Calculated properties

| Formula | Space group | measured | Theory | Result |
|---|---|---|---|---|
| Sn5GaCd5Ag12GdTe12Se12 | P1, No. 1 | - | r2SCAN+rVV10 | density 6.00 g/cm³; energy above competing phases 78 meV/atom; cohesive energy 3.10 eV/atom |
| GaBe2GeSiN5 | C2, No. 5 | - | r2SCAN | density 4.63 g/cm³; cohesive energy 5.26 eV/atom |
| Rh6Na11KF36 | P3, No. 143 | - | r2SCAN | density 3.76 g/cm³; energy above competing phases 29 meV/atom; cohesive energy 3.78 eV/atom |
| OsGe2 | C2/m | density 11.1 g/cm³ (monoclinic, pycnometric) | r2SCAN+rVV10 | density 11.93 g/cm³; energy above competing phases -18 meV/atom; cohesive energy 5.65 eV/atom; states at Fermi level 0.09 per eV per atom |
| ThBe4N4 | Cmmm, No. 65 | - | r2SCAN | density 6.22 g/cm³; cohesive energy 5.79 eV/atom |
| NpB6O12 | R-3, No. 148 | - | r2SCAN | density 3.81 g/cm³; energy above competing phases 78 meV/atom; cohesive energy 6.54 eV/atom |
| YPd2Si | Pnma | - | PBEsol | density 8.01 g/cm³; energy above competing phases -24 meV/atom; states at Fermi level 0.39 per eV per atom |
| alpha-gallium germanium telluride | - | density 5.3 g/cm³ (rhombohedral, directly measured, below X-ray density) | r2SCAN+rVV10 | density 5.38 g/cm³; energy above competing phases -3 meV/atom; cohesive energy 3.47 eV/atom |
| Ga12RbAs11 | Pm-3n, No. 223 | - | r2SCAN+rVV10 | density 4.79 g/cm³; cohesive energy 3.24 eV/atom |
| Sn3La4 | I-43d, No. 220 | - | r2SCAN | density 6.34 g/cm³; energy above competing phases -24 meV/atom; cohesive energy 4.57 eV/atom; states at Fermi level 0.05 per eV per atom |
| ordered HgTe0.8Se0.2 | R3m, No. 160 | - | r2SCAN+rVV10 | density 7.88 g/cm³; energy above competing phases 14 meV/atom; cohesive energy 1.81 eV/atom; states at Fermi level 0.01 per eV per atom |
| AlLa3Se6 | Cmc21, No. 36 | - | r2SCAN | density 5.14 g/cm³; energy above competing phases 6 meV/atom; cohesive energy 5.08 eV/atom |
| Cs2TeSe2 | Cmc21, No. 36 | - | r2SCAN+rVV10 | density 4.76 g/cm³; energy above competing phases -58 meV/atom; cohesive energy 2.93 eV/atom |
| SnSbTe2I | P321, No. 150 | - | r2SCAN+rVV10 | density 5.73 g/cm³; energy above competing phases 23 meV/atom; cohesive energy 2.80 eV/atom |
| ordered Sn0.25Ge0.5Si0.25 | I-42d, No. 122 | - | PBEsol | density 4.95 g/cm³; energy above competing phases 42 meV/atom |
| Al4Fe13Si9 | P4/m, No. 83 | - | r2SCAN | density 6.60 g/cm³; energy above competing phases 18 meV/atom; cohesive energy 4.78 eV/atom; states at Fermi level 0.30 per eV per atom |
| AlMnTi | Cmcm, No. 63 | - | r2SCAN | density 4.68 g/cm³; energy above competing phases 35 meV/atom; cohesive energy 4.16 eV/atom; states at Fermi level 0.87 per eV per atom |
| RhInO3 perovskite | - | - | r2SCAN | density 7.99 g/cm³; energy above competing phases 47 meV/atom; cohesive energy 4.58 eV/atom |
| BiMg3Al5Te9 | P1 | - | r2SCAN+rVV10 | density 4.47 g/cm³; energy above competing phases 35 meV/atom; cohesive energy 3.35 eV/atom |
| Na4P2Se6 | P-1, No. 2 | - | r2SCAN+rVV10 | density 3.34 g/cm³; cohesive energy 3.14 eV/atom |
| MoTbSi | Pmmn, No. 59 | - | r2SCAN | density 8.04 g/cm³; energy above competing phases 29 meV/atom; states at Fermi level 0.56 per eV per atom |
| Ti6SrBa3HO13 | Cmmm, No. 65 | - | r2SCAN | density 5.51 g/cm³; energy above competing phases 42 meV/atom; cohesive energy 6.22 eV/atom; states at Fermi level 0.14 per eV per atom |
| Pd3Cs6C4 | R-3, No. 148 | - | r2SCAN | density 5.06 g/cm³; energy above competing phases 54 meV/atom; cohesive energy 3.60 eV/atom |
| BaSb2P | C2/m, No. 12 | - | r2SCAN+rVV10 | density 5.41 g/cm³; energy above competing phases 106 meV/atom; cohesive energy 3.48 eV/atom; states at Fermi level 0.13 per eV per atom |
| Al3Th | Pm-3m, No. 221 | Al3Th (P63/mmc): density 6.141 g/cm³ (X-ray density) | r2SCAN | density 6.02 g/cm³; cohesive energy 4.48 eV/atom; states at Fermi level 0.482 per eV per atom |
| DyPaO4 | R-3m | - | r2SCAN | density 9.78 g/cm³; energy above competing phases 7 meV/atom |
| ScY2SiC | Cmcm, No. 63 | - | r2SCAN | density 4.25 g/cm³; energy above competing phases 101 meV/atom; cohesive energy 5.56 eV/atom; states at Fermi level 0.35 per eV per atom |
| RuFe2V2Te | I4/mmm, No. 139 | - | r2SCANh | density 6.82 g/cm³; energy above competing phases 291 meV/atom |
| YIr3 | Pbcm | - | r2SCAN | density 15.79 g/cm³; energy above competing phases -3 meV/atom; cohesive energy 7.01 eV/atom; states at Fermi level 0.76 per eV per atom |
| ZrIrAs | P63mc | - | r2SCAN | density 10.52 g/cm³; cohesive energy 6.24 eV/atom |
| RuLaSi3 | I4mm, No. 107 | - | r2SCAN | density 5.95 g/cm³; energy above competing phases 5 meV/atom; cohesive energy 5.57 eV/atom; states at Fermi level 0.37 per eV per atom |
| AuW2 | Cmme, No. 67 | - | OFR2 | density 19.36 g/cm³; states at Fermi level 0.49 per eV per atom |